We ran r2SCAN+rVV10 on a freestanding HfO2 membrane with (001) faces and 6 cation layers, derived from the polar oIII polymorph (Pca2_1) (biaxially strained by +3%, positive and negative faces capped with OH⁻ and H⁺ respectively, 1 of each per 28 Å² cell, polar axis [001]) (remark: not checked against measurements) and found that its CN_eff (cation layer 1 from the polarization's positive face) is 5.5, its CN_eff (cation layer 2 from the polarization's positive face) is 6.8, its CN_eff (cation layer 3 from the polarization's positive face) is 6.7, its CN_eff (cation layer 4 from the polarization's positive face) is 6.8, its CN_eff (cation layer 5 from the polarization's positive face) is 6.2 and its CN_eff (cation layer 6 from the polarization's positive face) is 5.6.
We ran r2SCAN+rVV10 on a vacuum-separated ZrO2 (110) slab containing 8 cation layers and constructed from the monoclinic structure (space group P21/c) (2 F in place of one O, substitution density 3 per 39 Å² on each surface) (remark: not checked against measurements) and found that its CN_eff (cation layer 1 from the surface, two-face average) is 5.5, its CN_eff (cation layer 2 from the surface, two-face average) is 7.4, its CN_eff (cation layer 3 from the surface, two-face average) is 6.7 and its CN_eff (cation layer 4 from the surface, two-face average) is 6.7.
We ran r2SCAN+rVV10 on a free-standing (-101) film of 7 cation layers cut from monoclinic (P21/c) Hf0.5Zr0.5O2 (Hf and Zr in alternate planes, bare) (remark: not checked against measurements) and found that its CN_eff (cation layer 1 from the surface, two-face average) is 4.8, its CN_eff (cation layer 2 from the surface, two-face average) is 6.8, its CN_eff (cation layer 3 from the surface, two-face average) is 7.0 and its CN_eff (cation layer 4 from the surface, two-face average) is 6.8.